AM05 gives monoclinic CsRbCdBe₂O₄ (space group Cm, #8) a computed VBM–CBM gap of 2.4 eV. PBEsol predicts that Al2AsSb (space group P3m1) (-3.6% biaxial strain in the (10-10) plane) has a computed VBM–CBM gap of 0.0 eV. LDA gives trigonal Hf₃C₂N (space group P-3m1, #164) a computed VBM–CBM gap of 0.0 eV. rVV10 predicts that Y3H3I2ClBr3 (space group Cm) has a ΔH_f of -1.7 eV atom⁻¹. PET-MAD-S 1.6 (machine-learned potential) gives orthorhombic TaNbP₂ (space group Pmm2, #25) (remark: without LO-TO splitting) a highest Γ-point phonon frequency of 372 cm^-1. PBEsol gives Ba2CoGa (space group R3m) (on the lattice of Ba2PtGa) a computed VBM–CBM gap of 0.0 eV. SG4 predicts that tetragonal CuInGa₄Te₈ (space group P-42m, #111) (remark: doubtful: the gap is so narrow that the bands may be inverted) has a CBM effective mass of 0.13 m_e. HSE06+D3 gives rhombohedral Li₂TiI₆ (space group R-3, #148) a computed VBM–CBM gap of 1.8 eV. SCAN+rVV10 predicts that MgSiO₃ post-perovskite (+1% uniaxial strain along [010]) has an energy relative to the unstrained structure of 0.928 meV atom⁻¹ and a uniaxial stress (tension positive) of 4.186 GPa. HSE06 predicts that tetragonal LaTaN₂Te (space group P4mm, #99) has a computed VBM–CBM gap of 0.6 eV. r2SCAN predicts that tetragonal InB₃N₄ (space group P-4m2, #115) has a CBM effective mass of 0.57 m_e. r2SCAN+D3(BJ) gives 2H-TaS2 (space group P63/mmc) (+1.5% uniaxial strain along [11-20]) an electronic DOS in a window of about ±0.2 eV centered on the Fermi energy of 0.768 states/eV per atom, an energy relative to the unstrained structure of 2.311 meV atom⁻¹ and a uniaxial stress (tension positive) of 2.626 GPa. r2SCAN+SOC gives hexagonal MoCo₅ (space group P-62m, #189) (remark: doubtful) a magnetization M of 1.1 μ_B/atom. PET-MAD-S 1.6 (machine-learned potential) gives monoclinic Pt₄Pd₄ZnAg (space group C2/m, #12) a bulk modulus B of 179 GPa. PBEsol gives monoclinic Mg₂Zn₂Se₃Te (space group C2, #5) a CBM effective mass of 0.14 m_e. HSE06 gives PbCdSe2 (space group R3m) a computed lowest direct bandgap of 1.992 eV.